Computed values

Q: What does r2SCAN meta-GGA give for an O atom (bonded to 1 In, 1 Ga and 2 Zn; 2.58 Å from the defect) at an O vacancy holding one H (charge +1; as H on metal; the missing O was bonded to 3 In and 1 Zn; nearest metals In at 1.8 Å, In at 2.5 Å, In at 2.8 Å, In at 2.9 Å and Zn at 3.0 Å) in amorphous InGaZnO4 of low density (5.53 g/cm³) (remark: not checked against measurements; a learned potential made the glass; without the cell's charged background, about 0.2 eV higher per unit of positive charge; with the core hole its sign may differ)?
A: The initial-state O 1s core-level shift (CLS) from the mean O binding energy in the defect-free film is 0.11 eV and the initial-state oxygen 1s core-electron binding energy minus that of the same atom without the defect is 0.10 eV.